DFT results

Calculations on melt-quenched amorphous Si₀.₇₁₆C₀.₁₃₅N₀.₁₄₉:H (26 at.% H, mass density 2.254 g cm⁻³) with r²SCAN+rVV10 (remark: a learned potential made the glass; the alloy has partly unmixed; this method failed its lab check; its conductivities tend to be low) yield a kAF (T = 300 K) of 0.662 W/m-K and a heat diffusivity at room temperature of 0.360 mm²/s.